Computed values

A substitutional H impurity at the Se site (H_Se) in Ge4Se3S [No. 2] (ordered alloy phase, Wyckoff 2i, CN = 3 (Ge), d_avg = 2.57 Å, growth giving the lowest defect E_f, element-referenced chemical potentials H: -0.71 eV, Se: -0.48 eV) was studied in r2SCAN+rVV10 with HSE06 band edges (remark: not checked against measurements), where its defect formation energy at the valence band maximum (q = +1) equals 1.77 eV, its defect formation energy at the valence band maximum (q = 0) equals 2.52 eV, its defect formation energy at the valence band maximum (q = -1) equals 2.88 eV and its midgap formation energy equals 2.15 eV.

Within r2SCAN+rVV10 with HSE06 band edges, interstitial P in Al4Sb3As [P-43m] (an ordered alloy, in the growth that favours it most, with chemical potentials relative to the elements of -0.98 eV for P) (remark: a lower state may be missing; the guest may have taken a host atom's site; not checked against measurements) is found to have a defect formation energy at the valence band maximum (q = +3) of 2.02 eV.

A substitutional Ir impurity at the Ta site (Ir_Ta) in orthorhombic strontium bismuth tantalum oxide [No. 36] (optimal growth conditions for doping, Ir at -0.71 eV and Ta at -8.93 eV on a chemical-potential scale where the pure elements are 0) was studied in r2SCAN with HSE06 band edges (remark: not checked against measurements), where its defect formation energy at the valence band maximum (q = -2) equals 4.98 eV and its midgap formation energy equals 0.46 eV.

Within HSE06, a substitutional Hf impurity at the Ta site (Hf_Ta) in ferroelectric lithium metatantalate (chemical potentials referenced to the elemental phases) (remark: a hybrid suits this metal reservoir poorly; not checked against measurements) is found to have a defect formation energy at the valence band maximum (q = +1) of 0.19 eV.

Within r2SCAN with HSE06 band edges, interstitial Si in Zn4SeS3 [P-43m] (an ordered alloy, in the growth that favours it most, with chemical potentials relative to the elements of 0 eV for Si) (remark: a lower state may be missing; an unsure finite-size correction; not checked against measurements) is found to have a defect formation energy at the valence band maximum (q = +3) of 0.95 eV.

A substitutional Ag impurity at the Y site (Ag_Y) in YAG (yttrium aluminium garnet) (chemical potentials referenced to the elemental phases) was studied in HSE06 (remark: a hybrid suits this metal reservoir poorly; not checked against measurements), where its defect formation energy at the valence band maximum (q = -2) equals 16.18 eV.

A W interstitial (W_i) in monoclinic zirconium(IV) oxide [No. 14] (chemical potentials referenced to the elemental phases) was studied in HSE06 (remark: a lower state may be missing; a hybrid suits this metal reservoir poorly; not checked against measurements), where its defect formation energy at the valence band maximum (q = -2) equals 16.46 eV.

W on Zn's site in MgZnSe2 [P-4m2] (an ordered alloy, in the growth that favours it most, with chemical potentials relative to the elements of 0 eV for W and -0.74 eV for Zn) was studied in r2SCAN+rVV10 with HSE06 band edges (remark: an unsure finite-size correction; not checked against measurements), where its defect formation energy at the valence band maximum (q = +4) equals 1.16 eV and its defect formation energy at the valence band maximum (q = +3) equals 0.68 eV.

An O interstitial (O_i) in InAl3P4 [No. 215] (ordered alloy, under the most favorable growth conditions for the defect, Δμ_O = -4.52 eV relative to the elemental phase) was studied in r2SCAN with HSE06 band edges (remark: a lower state may be missing; not checked against measurements), where its defect formation energy at the valence band maximum (q = 0) equals 2.63 eV, its defect formation energy at the valence band maximum (q = -2) equals 5.88 eV and its midgap formation energy equals 2.63 eV.

A substitutional Pt impurity at the Bi site (Pt_Bi) in BiSbTe3 [No. 10] (ordered phase of the alloy, optimal growth conditions for incorporation, chemical potentials of -1.14 eV (Pt) and -0.57 eV (Bi) relative to their elemental references) was studied in r2SCAN+rVV10 with HSE06 band edges (remark: an unsure finite-size correction; not checked against measurements), where its defect formation energy at the valence band maximum (q = +1) equals 1.04 eV, its defect formation energy at the valence band maximum (q = 0) equals 1.40 eV, its defect formation energy at the valence band maximum (q = -1) equals 1.84 eV and its midgap formation energy equals 1.34 eV.

Within r2SCAN with HSE06 band edges, an Ar interstitial (Ar_i) in hafnium zirconate [No. 4] (ordered alloy, under the most favorable growth conditions for the defect, Δμ_Ar = 0 eV relative to the elemental phase) (remark: a lower state may be missing; the guest may have taken a host atom's site; not checked against measurements) is found to have a defect formation energy at the valence band maximum (q = +2) of 3.72 eV.

A substitutional Li impurity at the B site (Li_B) in Al7BN8 [No. 8] (ordered phase of the alloy, optimal growth conditions for incorporation, chemical potentials of -0.66 eV (Li) and -1.72 eV (B) relative to their elemental references) was studied in r2SCAN with HSE06 band edges (remark: the host itself is unstable; the chemical potentials are unsure; not converged with the cell's size; not checked against measurements), where its defect formation energy at the valence band maximum (q = +2) equals 1.70 eV, its defect formation energy at the valence band maximum (q = -2) equals 4.43 eV and its midgap formation energy equals -0.66 eV.